Simulation summary

[DFT-PBE] NaLiNb2O6 (R3), +1.5% uniaxial strain along [0001]: lattice constant a = 5.376 Å, lattice constant c = 14.21 Å, density = 4.366 g/cm³, mean distance to the nearest neighbour = 1.957 Å, shortest distance from O to its first shell of neighbours = 1.882 Å, longest distance from O to its first shell of neighbours = 1.883 Å
[DFT-r2SCAN] Al2 Co1 Ni1 (P2_1), uniaxial [100] strain of -3%: lattice constant a = 4.428 Å, lattice constant b = 4.601 Å, lattice constant c = 4.609 Å, density = 6.070 g/cm³, mean distance to the nearest neighbour = 2.360 Å, shortest distance from Al to its first shell of neighbours = 2.350 Å